crystal & symmetry & functional & result \\
\hline
FeU2S5 & C2/c & HSE06 & calculated electronic band gap 1.83 eV \\
Mg5CrRh6 & Immm & r2SCAN & average atomic basin volume of magnesium from Bader analysis 5.1 Å³; average atomic basin volume of chromium from Bader analysis 10.6 Å³; average atomic basin volume of rhodium from Bader analysis 23.0 Å³ \\